Q: What does r²SCAN give for Ti at the Σ5 (001) twist grain boundary in bcc Mo (one solute atom per 0.99 nm²) (remark: not checked against measurements)?
A: The free-surface segregation energy, ΔE_seg^FS, relative to substitutional solute in bulk Mo, for the lowest-energy site on either fracture surface (negative = segregation favored) is -0.17 eV.